DFT results

Q: What does GGA-PBE give for HfZrO4 (Pc) (+3% biaxial strain in the (001) plane, other dimensions held) (remark: doubtful)?
A: The hole conductivity effective mass (directional harmonic mean) is 2.362 m0.

Q: What does GGA-PBEsol give for 24R-SiC (R3m) ((0001) biaxial strain, ε∥ = +3%, ε⊥ = 0)?
A: The hole conductivity effective mass (directional harmonic mean) is 0.509 m0, the energy relative to the unstrained structure is 32.76 meV atom⁻¹ and the mean in-plane stress (negative in compression) is 15.90 GPa.
As measured, unstrained SiC (phase not stated) has a hole mass of 1 m_e.

Q: What does r²SCAN give for zinc-blende ZnS (F-43m)?
A: The hole conductivity effective mass (directional harmonic mean) is 0.398 m0 and the frequency of the highest optical mode at Γ in the computed cell is 327.1 cm⁻¹.
Experiment gives it a hole mass of 0.59 m_e (zincblende, 300 K).

Q: What does DFT-LDA give for an ultrathin sheet of TiBr2 (uniaxial ε = -1.2% along the shortest lattice translation)?
A: The hole conductivity effective mass (directional harmonic mean) is 1.717 m0.

Task: estimate the GGA-PBEsol result for Y2Ga3Al3N8 (Pm).
Answer: hole conductivity effective mass (directional harmonic mean) 1.816 m0

Q: What does TPSS give for MgGeSn2O6 (R3)?
A: The hole conductivity effective mass (directional harmonic mean) is 1.917 m0.

Q: What does r²SCAN give for InGaAlP3 (P3m1)?
A: The hole conductivity effective mass (directional harmonic mean) is 0.274 m0.

Q: What does r²SCAN give for MgTiO3 (R3m)?
A: The hole conductivity effective mass (directional harmonic mean) is 1.488 m0.

Q: What does vdW-DF-cx give for spinel ZnAl2S4?
A: The hole conductivity effective mass (directional harmonic mean) is 0.622 m0.

Q: What does r²SCAN give for MgHgZnTe3 (Cm)?
A: The hole conductivity effective mass (directional harmonic mean) is 0.239 m0.

Task: estimate the GGA-PBEsol result for an ultrathin sheet of Sn3ZnO4 (both in-plane lattice constants changed by +1.5%).
Answer: hole conductivity effective mass (directional harmonic mean) 3.930 m0, energy relative to the unstrained structure 3.485 meV atom⁻¹ and mean in-plane 2D stress (positive = tensile) 1.126 N/m

Task: estimate the PBE+D3(BJ) result for SnGeSi6O16 (C2) ((010) biaxial strain, ε∥ = +2%, ε⊥ = 0).
Answer: hole conductivity effective mass (directional harmonic mean) 2.871 m0

Q: What does PBE+D4 give for Cs2LiSbI6 (Fm-3m) (-1.5% (001) biaxial strain) (remark: doubtful)?
A: The hole conductivity effective mass (directional harmonic mean) is 0.839 m0.

Q: What does PBE+D3(BJ) give for ordered AlSe0.875S0.125 (Cm)?
A: The hole conductivity effective mass (directional harmonic mean) is 0.440 m0.

Q: What does GGA-PBEsol give for pyrochlore Bi2Sn2O7 ((001) biaxial strain, ε∥ = +4.5%, ε⊥ = 0) (remark: doubtful)?
A: The hole conductivity effective mass (directional harmonic mean) is 3.545 m0 and the energy relative to the unstrained structure is 58.02 meV atom⁻¹.

Q: What does GGA-PBE give for ScInAl2O6 (R3) (uniaxially strained by -1.5% along [0001]) (remark: doubtful)?
A: The hole conductivity effective mass (directional harmonic mean) is 1.062 m0.